Simulation summary

At the HSE06 level, W on Hf's site in HfZrO4 [P21] (an ordered alloy) shows a shortest W–O bond length, q = -1 of 2.07 Å, a magnitude of the W displacement from its lattice site for defect charge -1 of 0.31 Å, a shortest W–O bond length, q = -2 of 2.07 Å, a magnitude of the W displacement from its lattice site for defect charge -2 of 0.53 Å, a shortest W–O bond length, q = -3 of 2.03 Å and a magnitude of the W displacement from its lattice site for defect charge -3 of 0.68 Å.
At the DD-RSH-CAM level, W on the Hf site (W_Hf) in hafnia (HfO₂) [Pca2₁, No. 29] shows a shortest W–O bond length, q = +2 of 1.81 Å, a magnitude of the W displacement from its lattice site for defect charge +2 of 0.03 Å, a shortest W–O bond length, q = +1 of 1.93 Å, a magnitude of the W displacement from its lattice site for defect charge +1 of 0.03 Å, a shortest W–O bond length, q = 0 of 2.03 Å and a magnitude of the W displacement from its lattice site for defect charge 0 of 0.05 Å.
At the r²SCAN level, W at an interstitial site (Wᵢ) in quartz-type germania shows a shortest W–O bond length, q = +4 of 1.73 Å and a shortest W–O bond length, q = +2 of 1.77 Å.
According to r²SCAN, W at an interstitial site (Wᵢ) in ferroelectric lithium niobate [R3c, No. 161] has a shortest W–O bond length, q = 0 of 2.10 Å.
At the HSE06 level, interstitial W in cubic SrTiO3 [Pm-3m] shows a shortest W–O bond length, q = +6 of 1.77 Å, a shortest W–O bond length, q = +5 of 1.87 Å, a shortest W–O bond length, q = +4 of 1.91 Å, a shortest W–O bond length, q = +1 of 2.07 Å and a shortest W–O bond length, q = 0 of 2.07 Å.
At the DD-RSH-CAM level, W on the Ba site (W_Ba) in tetragonal BTO [P4mm, No. 99] (remark: the perfect host is probably unstable at 0 K; this charge state isn't settled) shows a shortest W–O bond length, q = +4 of 1.80 Å, a magnitude of the W displacement from its lattice site for defect charge +4 of 1.03 Å, a shortest W–O bond length, q = +3 of 1.77 Å, a magnitude of the W displacement from its lattice site for defect charge +3 of 1.07 Å, a shortest W–O bond length, q = +2 of 1.97 Å and a magnitude of the W displacement from its lattice site for defect charge +2 of 1.01 Å.
At the HSE06 level, W on the Si site (W_Si) in sinoite (disilicon dinitride oxide) shows a shortest W–O bond length, q = -1 of 1.73 Å, a magnitude of the W displacement from its lattice site for defect charge -1 of 0.71 Å, a shortest W–O bond length, q = -2 of 1.73 Å, a magnitude of the W displacement from its lattice site for defect charge -2 of 0.76 Å, a shortest W–O bond length, q = -3 of 1.97 Å and a magnitude of the W displacement from its lattice site for defect charge -3 of 0.67 Å.
At the r²SCAN level, W on the In site (W_In) in indium gallium zinc oxide (ZnInGaO₄) [R3m, No. 160] shows a shortest W–O bond length, q = +3 of 1.90 Å, a magnitude of the W displacement from its lattice site for defect charge +3 of 0.11 Å, a shortest W–O bond length, q = +2 of 1.96 Å, a magnitude of the W displacement from its lattice site for defect charge +2 of 0.05 Å, a shortest W–O bond length, q = +1 of 2.03 Å and a magnitude of the W displacement from its lattice site for defect charge +1 of 0.03 Å.
According to DD-RSH-CAM, interstitial W in ZrO2 [Pca21] (remark: this charge state isn't settled) has a shortest W–O bond length, q = 0 of 2.09 Å.
At the HSE06 level, W on the Y site (W_Y) in YAG (YAG) shows a shortest W–O bond length, q = +3 of 2.03 Å, a magnitude of the W displacement from its lattice site for defect charge +3 of 0.01 Å, a shortest W–O bond length, q = +2 of 2.08 Å, a magnitude of the W displacement from its lattice site for defect charge +2 of 0.00 Å, a shortest W–O bond length, q = +1 of 2.17 Å and a magnitude of the W displacement from its lattice site for defect charge +1 of 0.00 Å.